DFT results

Rh(111) (clean surface), ordered monolayer of the carboxylic acid C12H24O2 (R-COOH → RCOO* + ½ H2, R = undecyl), 5.36 molecules per nm², 1 per cell by optB88-vdW on rev-vdW-DF2 geometries (remark: not checked against measurements) => SAM formation energy per molecule vs the unfunctionalized surface and gas-phase precursor (negative if exothermic) -2.13 eV
Ir(111) (clean surface), ordered monolayer of the carboxylic acid C5H10O2 (R-COOH → RCOO* + ½ H2, R = butyl), 4.49 molecules per nm², 2 per cell by rev-vdW-DF2 (remark: not checked against measurements; a thicker slab probably binds a little more strongly) => SAM formation energy per molecule vs the unfunctionalized surface and gas-phase precursor (negative if exothermic) -1.04 eV, energy change per unit area on reaction of the gas with the uncoated surface (negative if energy is released) -4.7 eV/nm²
Pt(111) (clean surface), ordered monolayer of the phosphonic acid C2H7O3P (R-PO(OH)2 → RPO3H* + ½ H2, R = ethyl), 5 molecules per nm², 1 per cell by optB88-vdW on rev-vdW-DF2 geometries (remark: not checked against measurements; includes a rearrangement of the surface) => SAM formation energy per molecule vs the unfunctionalized surface and gas-phase precursor (negative if exothermic) -1.11 eV
rutile SnO₂, clean (110) surface, ordered monolayer of C6H6O (R-OH → RO* + H*, R = phenyl, H* on a surface anion), 4.66 molecules per nm², 2 per cell by optB88-vdW on rev-vdW-DF2 geometries (remark: not checked against measurements; sensitive to the slab's thickness) => SAM formation energy per molecule vs the unfunctionalized surface and gas-phase precursor (negative if exothermic) -1.92 eV
bare MgO(100), ordered monolayer of the carboxylic acid C5H10O2 (R-COOH → RCOO* + H*, R = butyl, H* on a surface anion), 3.25 molecules per nm², 2 per cell by optB88-vdW on rev-vdW-DF2 geometries (remark: not checked against measurements) => SAM formation energy per molecule vs the unfunctionalized surface and gas-phase precursor (negative if exothermic) -1.92 eV
unfunctionalized GaN(101̄0), ordered monolayer of the amine C8H19N (R-NH2 → RNH2*, R = octyl), 4.06 molecules per nm², 2 per cell by r²SCAN+rVV10 on rev-vdW-DF2 geometries (remark: not checked against measurements; protons moved, so the layer isn't quite the equation's product) => SAM formation energy per molecule vs the unfunctionalized surface and gas-phase precursor (negative if exothermic) -2.66 eV
Ni(111) (clean surface), ordered monolayer of the sulfonic acid C4H10O3S (R-SO3H → RSO3* + ½ H2, R = butyl), 3.21 molecules per nm², 1 per cell by optB88-vdW on rev-vdW-DF2 geometries (remark: not checked against measurements) => SAM formation energy per molecule vs the unfunctionalized surface and gas-phase precursor (negative if exothermic) -1.66 eV
bare W(110), ordered monolayer of the sulfonic acid C18H38O3S (R-SO3H → RSO3* + ½ H2, R = octadecyl), 4.04 molecules per nm², 2 per cell by r²SCAN+rVV10 on rev-vdW-DF2 geometries (remark: not checked against measurements) => SAM formation energy per molecule vs the unfunctionalized surface and gas-phase precursor (negative if exothermic) -4.10 eV, work function of the bare surface 5.02 eV
unfunctionalized AlN(101̄0), ordered monolayer of the thiol C6H5F9S (R-SH → RS* + H*, R = 1H,1H,2H,2H-perfluorohexyl, H* on a surface anion), 2.59 molecules per nm², 2 per cell by r²SCAN+rVV10 on rev-vdW-DF2 geometries (remark: not checked against measurements) => SAM formation energy per molecule vs the unfunctionalized surface and gas-phase precursor (negative if exothermic) -3.75 eV
Ta(110) (clean surface), ordered monolayer of the alcohol C18H38O (R-OH → RO* + ½ H2, R = octadecyl), 5.21 molecules per nm², 2 per cell by BEEF-vdW on rev-vdW-DF2 geometries (remark: not checked against measurements) => SAM formation energy per molecule vs the unfunctionalized surface and gas-phase precursor (negative if exothermic) -2.98 eV, work function of the bare surface 5.01 eV